Simulation summary

Task: estimate the DD-r2SCAN result for a Ru atom occupying a Ga lattice site (RuGa) in CuAu-type InGaAs₂ (M_tot = 0 μ_B at q = +1, M_tot = 1 μ_B at q = 0) (remark: such values missed their lab check).
Answer: emission bandwidth at 0 K for hole capture by a center of charge 0 0.12 eV

Task: estimate the DD-r2SCAN result for substitutional Na (NaC) in cubic diamond (C) (M_tot = 2 μ_B at q = -1, M_tot = 1 μ_B at q = -2) (remark: the spin is unsure; such values missed their lab check).
Answer: PL band width W(0 K) for electron capture by the -1 state 0.16 eV and emission bandwidth at 0 K for hole capture by a center of charge -2 0.15 eV

Task: estimate the r2SCAN result for the complex formed by an O monovacancy and an Al atom occupying a Hf lattice site (VO–AlHf) in monoclinic HfO₂ (space group P2₁/c) (O site surrounded by 3 Hf atoms averaging 2.08 Å away, m_tot(q = 0) = 1 μB, m_tot(q = -1) = 0 μB, q = -1 not in its ground-state configuration) (remark: the host also self-traps holes; such values missed their lab check).
Answer: emission bandwidth at 0 K for hole capture by a center of charge -1 0.49 eV

Task: estimate the DD-r2SCAN result for the complex formed by a Si monovacancy and a P atom occupying a Si lattice site (VSi–PSi) in 4H-SiC (space group P6₃mc) (h and k Si sites, moment 3 μB for q = 0 and 2 μB for q = -1, metastable structure for q = -1) (remark: the spin is unsure; such values missed their lab check).
Answer: PL band width W(0 K) for electron capture by the 0 state 0.32 eV and emission bandwidth at 0 K for hole capture by a center of charge -1 0.38 eV